Computed values

KAuS₂ (potassium gold sulfide) (space group P4/mbm, #127) by DD-PBE0 -> calculated bandgap energy 2.2 eV
Ta-Nb-W-Mo compound TaNbW₄Mo₁₀ (space group P4/mmm, #123) by AM05 -> D(E) averaged from about 0.4 eV below to about 0.4 eV above EF 0.501 states/eV per atom
Sr₂Nb₂O₇ (strontium niobium oxide) (space group C2/m, #12), neutral Nb vacancy (V_Nb), 33-atom host supercell by DFT (PBEsol) (remark: doubtful: the cell isn't fully relaxed) -> total magnetization of the cell 3 μ_B, maximum local spin moment 0.592 μ_B
TiS₂ (titanium sulfide), nanosheet by DFT (PBEsol) -> D(E) averaged from about 0.4 eV below to about 0.4 eV above EF 0.266 states/eV per atom
Cr₄GeC₂As (space group P6̄m2, #187), N-on-C substitution (N_C), 1 out of 8 by DFT (PBEsol) (remark: doubtful) -> cell parameter a 2.938 Å, c 11.63 Å, average distance from the dopant site to its 6 nearest neighbors 1.951 Å, relative variation of the volume per atom -0.026 %
In₂SnTeO₈ (space group Cmmm, #65), Bi-on-Sn substitution (Bi_Sn), 1 out of 4 by PET-OMat-S (machine-learned potential) -> substitution energy 2.3 eV
Mo₂CSi (space group P6̄m2, #187), neutral interstitial H atom (Hᵢ), 36-atom cell, chemical potentials of the pure elements by HSE06 hybrid DFT (remark: doubtful: it includes the strain energy of another functional's geometry) -> formation energy 0.1 eV
SnPS3 (space group P21/c), Te substituting for P, 1 in 8 by DD-RSH-CAM -> calculated E_LUMO − E_HOMO 1.326 eV, total magnetization of the cell 1 μ_B, maximum local spin moment 0.364 μ_B